CH3CH2I* → CH3CHI* + H* on Ru(0001) already carrying 4.9 × 10¹⁴ C2H5/cm², 1.02 nm² cell by RPBE//rev-vdW-DF2 (remark: the layer has a lower arrangement that the search missed; the barrier may be too high, as the path starts above the reactants' lowest state; the layer rearranges into a higher form than its reference, and a lower one may exist; the search may have missed a lower arrangement of the layer; a reactant or product has no intact minimum) → ETS − E(gas-phase reactant) 2.46 eV
Ir(hfac)(CO)2* → Ir(hfac)(CO)* + CO* on Ir(111) + 15.5 Zn/nm², 1.61 nm² cell, hfac: hexafluoroacetylacetonate by RPBE//rev-vdW-DF2 → ETS − E(gas-phase reactant) 2.58 eV
F loss from NbF5* to give NbF4* and F* on the Si-terminated (10-12) facet of NbSi2 already carrying 5.2 I adatoms per nm², 1.53 nm² cell by RPBE//rev-vdW-DF2 (remark: any barrier to entering the layer is left out; the saddle is mainly another motion than the bond's breaking) → ETS − E(gas-phase reactant) 0.33 eV
CH$_{3}$CH(CH$_{2}$)CH$_{3}$ ligand loss, Al(CH$_{3}$CH(CH$_{2}$)CH$_{3}$)2(C5H4Et)(ads) → Al(CH$_{3}$CH(CH$_{2}$)CH$_{3}$)(C5H4Et)(ads) + CH$_{3}$CH(CH$_{2}$)CH$_{3}$(ads), on the Al-terminated Ni$_{2}$Al$_{3}$(10$\bar{1}$1) surface by rev-vdW-DF2 (remark: this method missed its lab check; the barrier may be too low, as DFT didn't follow the whole path) → ETS − E(gas-phase reactant) -1.57 eV
the reaction CH3CH2OH* → CH2CH2OH* + H* on Rh(111) precovered with 3.0 CH2CHCH2 per nm², 1.01 nm² cell by RPBE//rev-vdW-DF2 (remark: any barrier to entering the layer is left out) → ETS − E(gas-phase reactant) 1.79 eV
reaction Mo(CH2CHCH2)Cp(CO)2* → Mo(CH2CHCH2)Cp(CO)* + CO* on Mo(321) precovered with 6.6 CO per nm², 1.67 nm² cell by optB88-vdW//rev-vdW-DF2 (remark: the same calculation in rev-vdW-DF2 missed its lab check on clean surfaces' barriers; the saddle has no imaginary mode on a rigid slab; any barrier to entering the layer is left out; the saddle is mainly another motion than the bond's breaking) → ETS − E(gas-phase reactant) -3.36 eV
the reaction Co(CH2CHCH2)(CO)3* → Co(CH2CHCH2)(CO)2* + CO* on Co/Si-terminated CoSi(100) precovered with 2.6 N(CH3)2 per nm², 1.56 nm² cell by RPBE//rev-vdW-DF2 → ETS − E(gas-phase reactant) 0.73 eV
Cl transfer to the surface (SiCl4* → SiCl3* + Cl*) on the Si-terminated (112) slab of tetragonal WSi2 with a preadsorbed N layer of 7.2 atoms nm⁻², 1.24 nm² cell by r2SCAN+rVV10//rev-vdW-DF2 (remark: the same calculation in rev-vdW-DF2 missed its lab check on clean surfaces' barriers; the barrier may be too high, as the path starts above the reactants' lowest state; the saddle has no imaginary mode on a rigid slab; the surface itself rearranges; the layer rearranges into a higher form than its reference, and a lower one may exist) → ETS − E(gas-phase reactant) 1.00 eV
reaction SiH3N(CH3)2* → N(CH3)2* + SiH3* on Si-terminated Mo3Si(110) whose surface already holds 3.7 PF3 per nm², 1.35 nm² cell by optB88-vdW//rev-vdW-DF2 (remark: the same calculation in rev-vdW-DF2 missed its lab check on clean surfaces' barriers) → ETS − E(gas-phase reactant) -0.03 eV, transition-state energy relative to that on the clean surface, both referenced to the gas phase 0.54 eV
the reaction Co(tmeda)Cl2* → CoCl2* + tmeda* on Si-terminated CoSi2(111) precovered with 16.1 Si per nm², 1.49 nm² cell, tmeda: tetramethylethylenediamine by rev-vdW-DF2 (remark: this method missed its lab check on clean surfaces' barriers; only an estimate, as no saddle converged; a reactant or product has no intact minimum) → ETS − E(gas-phase reactant) -1.39 eV
the reaction Al(iPr-amd)Cl2* → AlCl2* + iPr-amd* on Al/Cu-terminated θ-CuAl2(101), iPr-amd: N,N'-diisopropylacetamidinate by RPBE//rev-vdW-DF2 → ETS − E(gas-phase reactant) 1.94 eV
elementary step Si2Cl6(ads) → SiCl2SiCl3(ads) + Cl(ads) on CO-precovered (3.8 nm⁻²) δ-Ni2Si(100) with Ni termination, indexed in the b < a < c setting, 1.05 nm² cell by optB88-vdW//rev-vdW-DF2 (remark: the same calculation in rev-vdW-DF2 missed its lab check on clean surfaces' barriers; the layer rearranges into a higher form than its reference, and a lower one may exist; any barrier to entering the layer is left out; DFT didn't follow the whole path) → ETS − E(gas-phase reactant) -0.44 eV
RhCl(CO)2* → RhCl(CO)* + CO* on the (110) face of RhAl, Al/Rh-terminated, with 5.9 CH3 nm⁻² preadsorbed, 1.01 nm² cell by rev-vdW-DF2 (remark: this method missed its lab check on clean surfaces' barriers; any barrier to entering the layer is left out) → ETS − E(gas-phase reactant) -2.32 eV
the reaction AlH(CH3)2* → Al(CH3)2* + H* on Al-terminated RuAl(100) precovered with 3.1 (Cp) per nm², 1.61 nm² cell by r2SCAN+rVV10//rev-vdW-DF2 (remark: the same calculation in rev-vdW-DF2 missed its lab check on clean surfaces' barriers; any barrier to entering the layer is left out) → ETS − E(gas-phase reactant) -0.28 eV
H transfer to the surface (Si3H8* → SiH3SiH2SiH2* + H*) on the Si-terminated (112) slab of tetragonal MoSi2 with a preadsorbed I layer of 5.6 atoms nm⁻², 1.24 nm² cell by RPBE//rev-vdW-DF2 (remark: the barrier may be far too high, as the path may not begin at the reactant's lowest pose; the surface itself rearranges; the layer rearranges into a higher form than its reference, and a lower one may exist; the search may have missed a lower arrangement of the layer) → ETS − E(gas-phase reactant) 2.48 eV
AlH(CH3)2* dissociation to AlH(CH3)* + CH3* on Ni-precovered NiAl(110) (Al/Ni termination, 22.4 Ni adatoms nm⁻²), 0.94 nm² cell by RPBE//rev-vdW-DF2 (remark: the surface itself rearranges) → ETS − E(gas-phase reactant) -1.69 eV, transition-state energy relative to that on the clean surface, both referenced to the gas phase -1.15 eV